First-principles data

DFT-HSE06 run on missing O atom with H added, near the boundary of amorphous Al2O3 on amorphous InGaZnO4, 2.0 Å into the amorphous Al2O3 from interface 2 (remark: one site in one model; the passivant doesn't stay bonded at the defect; this method missed its lab check) finished: a_iso (27Al, atom with the most spin, q = +2) = 851.6 MHz
DFT-HSE06 run on oxygen vacancy (V_O) close to the interface between amorphous Al2O3 and amorphous SiO2, 3.7 Å into the amorphous Al2O3 from interface 1, at a site bonded to 3 Al (remark: one site in one model; this method missed its lab check) finished: a_iso (27Al, atom with the most spin, q = +1) = 262.0 MHz
DFT-HSE06 run on an O vacancy near the interface of Al2O3 on Al0.25Ga0.75N(0001), 3.0 Å into the amorphous Al2O3 from interface 1, the Ga face, (0001), of Al0.25Ga0.75N against Al2O3, at a site bonded to 4 Al (remark: one site in one model; this method missed its lab check) finished: a_iso (27Al, atom with the most spin, q = +1) = 181.2 MHz
DFT-HSE06 run on an O vacancy near the interface of amorphous Al2O3 on amorphous In3GaZn2O8, 5.2 Å into the amorphous Al2O3 from interface 1, at a site bonded to 4 Al (remark: one site in one model; this method missed its lab check) finished: a_iso (27Al, atom with the most spin, q = +1) = 429.5 MHz